## WReS₄ (P6̄m2), on the lattice of WReSe4
DFT-PBE results
computed bandgap: 0.00 eV

## CrMn₂Te₃ (C2/m)
DFT-HSE06 results
computed bandgap: 0.00 eV

## Al5PAs2Sb2 (Cm)
DFT (LDA) results
computed bandgap: 0.86 eV

## BiSbSe₂Te, 2D slab
HSE06@PBE results
computed bandgap: 1.32 eV

## PbBi (Pm3̄m)
DFT-PBEsol results
computed bandgap: 0.00 eV

## KScSn2O6 (P4/mmm)
DFT-HSE06 results
computed bandgap: 2.67 eV

## TiW₂NbS₈ (P3m1)
DFT-PBE results
computed bandgap: 0.00 eV

## Mg₂ZnHgSTe₃ (Pmm2), -0.5% biaxial strain in the (001) plane
HSE06@PBE results
computed bandgap: 1.32 eV

## fcc Au, +4.5% biaxial strain in the (001) plane, other dimensions held
WC results
computed bandgap: 0.00 eV
measured: unstrained Au (Fm-3m): band gap 0 eV (a metal, no gap)

## GaAsP₂Se₆ (P2₁), -2% biaxial strain in the (100) plane
PBE0@PBE results
computed bandgap: 1.50 eV

## Ge₂HfN₄ (Cc), +1.5% biaxial strain in the (100) plane
r2SCAN+D3(BJ)-ATM+SOC results
computed bandgap: 1.86 eV

## rock salt AlAs (Fm3̄m)
DFT-HSE06 results
computed bandgap: 0.00 eV
measured: AlAs (zincblende, F-43m): band gap 2.15 eV (300 K, indirect)

## In₃Ga₅Sb₈ (Pm), +0.5% uniaxial strain along [001]
DFT-PBE results
computed bandgap: 0.00 eV

## VNbCN (P3m1)
r2SCAN+rVV10 results
computed bandgap: 0.00 eV

## cubic perovskite KPbBr₃ (Pm3̄m)
DFT-r2SCAN results
computed bandgap: 2.04 eV

## wurtzite GaAs (P63mc)
GW (G₀W₀@PBE) results
computed bandgap: 0.93 eV
measured: GaAs (ZnS type, F-43m): band gap 1.35 eV (298 K)

## HfZr₂TiO₈ (Cmm2), -1.5% biaxial strain in the (001) plane
DFT-PBE results
computed bandgap: 2.67 eV

## Sn₂S₃Se (P3m1), -1% biaxial strain in the (0001) plane
optB88-vdW results
computed bandgap: 0.53 eV

## AlCu (P21/m), +2% biaxial strain in the (010) plane
DFT-PBEsol results
computed bandgap: 0.00 eV
measured: unstrained AlCu (body-centered orthorhombic): band gap 0 eV (metallic, no gap)

## BiOBr (Pnma), +2.25% biaxial strain in the (001) plane, other dimensions held
DFT-r2SCAN results
computed bandgap: 3.17 eV
measured: unstrained BiOBr (phase not stated): band gap 2.73 eV (pristine photocatalyst)

## ZnGeBr₆, 2D slab, on the lattice of CdGeBr6
HSE06@PBE results
computed bandgap: 2.57 eV

## YPdCd (F4̄3m)
DFT-PBE results
computed bandgap: 0.00 eV

## MgCdSn₂O₆ (R3), +2% biaxial strain in the (0001) plane, other dimensions held
HSE06@PBE results
computed bandgap: 2.82 eV

## MnFePtPd (Cmmm)
WC results
computed bandgap: 0.00 eV